{"formula": "wolframite-type GaTaO4", "xc": "r²SCAN", "4s-projected electron count per Ga site in the occupied bands": 0.5, "centre of gravity of the occupied Ga 4s states with respect to the top of the valence band [eV]": -5.87, "4p-projected electron count per Ga site in the occupied bands": 0.7, "centre of gravity of the occupied Ga 4p states with respect to the top of the valence band [eV]": -3.85, "5d-projected electron count per Ta site in the occupied bands": 2.3, "centre of gravity of the occupied Ta 5d states with respect to the top of the valence band [eV]": -3.55}
{"formula": "Hf6Ru7Ga16", "sg": "Fm-3m", "xc": "r²SCAN", "5d-projected electron count per Hf site in the occupied bands": 3.1, "band center ε_5d − EF of occupied Hf states [eV]": -2.59, "4d-projected electron count per Ru site in the occupied bands": 7.5, "band center ε_4d − EF of occupied Ru states [eV]": -2.50, "4s-projected electron count per Ga site in the occupied bands": 1.0, "band center ε_4s − EF of occupied Ga states [eV]": -7.45}
{"formula": "PbFeP2O7", "sg": "P21/c", "xc": "r2SCAN+U", "3p-projected electron count per P site in the occupied bands": 1.1, "centre of gravity of the occupied P 3p states with respect to the top of the valence band [eV]": -6.88, "2p-projected electron count per O site in the occupied bands": 5.0, "centre of gravity of the occupied O 2p states with respect to the top of the valence band [eV]": -4.53}
{"formula": "Cs2PdH4", "sg": "P42/mnm", "xc": "r2SCAN+rVV10", "5p-projected electron count per Cs site in the occupied bands": 6.0, "centre of gravity of the occupied Cs 5p states with respect to the top of the valence band [eV]": -7.57, "4d-projected electron count per Pd site in the occupied bands": 9.3, "centre of gravity of the occupied Pd 4d states with respect to the top of the valence band [eV]": -1.14, "1s-projected electron count per H site in the occupied bands": 1.3, "centre of gravity of the occupied H 1s states with respect to the top of the valence band [eV]": -1.64}
{"formula": "LaIn2SnTe4", "sg": "P2/m", "xc": "r2SCAN+rVV10", "5d-projected electron count per La site in the occupied bands": 1.9, "4f-projected electron count per La site in the occupied bands": 0.2, "band center ε_4f − EF of occupied La states [eV]": -1.75, "5s-projected electron count per In site in the occupied bands": 1.7, "band center ε_5s − EF of occupied In states [eV]": -3.77, "5p-projected electron count per In site in the occupied bands": 1.3}
{"formula": "SnIrTe4", "sg": "C2/m", "xc": "r2SCAN+rVV10", "5s-projected electron count per Sn site in the occupied bands": 1.5, "band center ε_5s − EF of occupied Sn states [eV]": -7.41, "5p-projected electron count per Sn site in the occupied bands": 2.3, "5d-projected electron count per Ir site in the occupied bands": 8.1, "band center ε_5d − EF of occupied Ir states [eV]": -2.88, "5s-projected electron count per Te site in the occupied bands": 1.8}
{"formula": "CaCo4Sn4Ge2", "sg": "I-42m", "xc": "r²SCAN", "4s-projected electron count per Ge site in the occupied bands": 1.5, "band center ε_4s − EF of occupied Ge states [eV]": -9.13, "4p-projected electron count per Ge site in the occupied bands": 2.9, "band center ε_4p − EF of occupied Ge states [eV]": -3.86}
{"formula": "NaYTe2", "sg": "R-3m", "xc": "r2SCAN+rVV10", "4d-projected electron count per Y site in the occupied bands": 1.8, "5s-projected electron count per Te site in the occupied bands": 1.7, "centre of gravity of the occupied Te 5s states with respect to the top of the valence band [eV]": -10.27, "5p-projected electron count per Te site in the occupied bands": 4.8, "centre of gravity of the occupied Te 5p states with respect to the top of the valence band [eV]": -1.83}
{"formula": "SnF2", "sg": "Cc", "xc": "r2SCAN+rVV10", "5s-projected electron count per Sn site in the occupied bands": 1.7, "centre of gravity of the occupied Sn 5s states with respect to the top of the valence band [eV]": -3.58, "5p-projected electron count per Sn site in the occupied bands": 0.9, "centre of gravity of the occupied Sn 5p states with respect to the top of the valence band [eV]": -3.87, "2p-projected electron count per F site in the occupied bands": 5.6, "centre of gravity of the occupied F 2p states with respect to the top of the valence band [eV]": -4.50}
{"formula": "K3GdGe3O8(OH)2", "sg": "Pnma", "xc": "r²SCAN", "1s-projected electron count per H site in the occupied bands": 0.3, "centre of gravity of the occupied H 1s states with respect to the top of the valence band [eV]": -5.79}
{"formula": "Au4Zn5", "sg": "C2/m", "xc": "r²SCAN", "5d-projected electron count per Au site in the occupied bands": 9.8, "band center ε_5d − EF of occupied Au states [eV]": -5.25, "3d-projected electron count per Zn site in the occupied bands": 10, "band center ε_3d − EF of occupied Zn states [eV]": -7.94}
{"formula": "CsAgSrBr4", "sg": "P21/m", "xc": "r2SCAN+rVV10", "5p-projected electron count per Cs site in the occupied bands": 6.0, "centre of gravity of the occupied Cs 5p states with respect to the top of the valence band [eV]": -7.44, "4d-projected electron count per Ag site in the occupied bands": 9.9, "centre of gravity of the occupied Ag 4d states with respect to the top of the valence band [eV]": -2.28, "4p-projected electron count per Br site in the occupied bands": 5.7, "centre of gravity of the occupied Br 4p states with respect to the top of the valence band [eV]": -1.95}